DFT results

half-Heusler ErNiSb was studied in HSE, where its largest single-site spin moment (m_max) equals 3.016 μB.
Co2Hf3Si4 [C2/m, monoclinic] was studied in HSE, where its average volume per atom equals 14.8 Å³ per atom.
Within HSE, the (100) surface of Y3Sc7 [C2/m] (8.3 Å film) is found to have a calculated band gap E_g of 0.00 eV.
Se substituting for Sb (site 3 of 3) in Ga4AlSb5 [F222] (1 in 15) was studied in r²SCAN+SOC, where its density of states within about 0.4 eV of the Fermi energy equals 0.364 states/eV per atom.
The (110) face of Au4Ag5 [I4/mmm, tetragonal] (12.2 Å film) was studied in EAM (force field), where its surface energy γ equals 1.22 J m⁻².
Within v2-sregTM, Mn2Pt2Ni7 [C2/m, monoclinic] is found to have a density of states within about 0.4 eV of the Fermi energy of 0.967 states/eV per atom, a degree of spin polarisation around E_F of -37.93 % and a largest single-site spin moment (m_max) of 3.473 μB.
Within GGA-PBEsol, CaMgIn [Pnma, orthorhombic] is found to have a ΔH_f of -0.35 eV/atom.
Within SevenNet-0 (machine-learned potential), VIr2Te3Se3 [Cm, monoclinic] is found to have a B_0 of 66 GPa.
The (100) face of LaZnAl [Imm2, orthorhombic] (9.2 Å film) was studied in WC, where its E_vac − E_F equals 2.96 eV.
Within GGA-PBEsol, Fe8In [C2/m, monoclinic] is found to have a magnetic moment per atom of 2.01 μB per atom.
tetradymite (Bi2Te2S) [R-3m] was studied in rVV10, where its lattice parameter along the a axis equals 4.336 Å and its c equals 30.30 Å. When Bi2Te2S (R-3m) is measured, a = 4.238, c = 29.589 Å (tetradymite).
Cs2CaI4 [I4/mmm, tetragonal] was studied in HISS, where its calculated lowest direct bandgap equals 5.298 eV and its harmonic mean of the directional hole effective masses equals 1.785 mₑ.
A Ti-for-vanadium substitution (Ti_{V}) in vanadium ditelluride [P-3m1, trigonal] (1 in 9) was studied in HSE, where its M_tot per cell equals 11.25 μB and its largest single-site spin moment (m_max) equals 1.907 μB.
Pt2Zn4AlSi [P-6m2, hexagonal] was studied in r²SCAN, where its average volume per atom equals 15.2 Å³ per atom.
V2Ni3 [Cmcm] was studied in PBEsol+DMFT, where its calculated band gap E_g equals 0.00 eV.
The (100) surface of Sr2PbGe2 [Cmmm] (6.0 Å film) was studied in GGA-PBEsol, where its surface energy γ equals 0.81 J m⁻².
CdHg2Zn2Te5 [R3m, rhombohedral] was studied in mBEEF, where its calculated band gap E_g equals 0.28 eV.
Within r²SCAN0, Al8C2S5O3 [P1, triclinic] is found to have a calculated band gap E_g of 4.85 eV.
Within optB86b-vdW, an Ag-for-Pt substitution (Ag_{Pt}) in Pt2PdSi4 [R-3m, rhombohedral] (1 in 8) (remark: doubtful: it includes the strain energy of another functional's geometry) is found to have a substitution energy E_sub of 2.55 eV.
Sb substituting for Bi in La4BiAs2Se [P2/m] (1 in 4) was studied in GGA-PBEsol, where its density of states within about 0.4 eV of the Fermi energy equals 0.320 states/eV per atom.
Within r²SCAN, a Cd-for-Sn substitution (Cd_{Sn}) (10-fold site) in Pt2Sn3 [P63/mmc, hexagonal] (4.17% Cd) is found to have a density of states within about 0.4 eV of the Fermi energy of 0.308 states/eV per atom.
Within r²SCAN+D3(BJ), a Cl-for-S substitution (Cl_{S}) (site 3 of 3) in In7GaSe5S3 [P3m1, trigonal] (1 in 12) is found to have a lattice parameter along the a axis of 3.936 Å, a c of 33.27 Å, an average distance from the dopant site to its 3 nearest neighbors of 2.729 Å and an atomic volume change ΔΩ/Ω_0 of 0.389 %.
A Ta-for-Zr substitution (Ta_{Zr}) in ScZrAl [I4mm, tetragonal] (1 in 9) was studied in HSE, where its substitution energy E_sub equals 0.65 eV.
Within r²SCAN, Ta3Sn [Pm-3n] is found to have a density of states within about 0.4 eV of the Fermi energy of 0.944 states/eV per atom.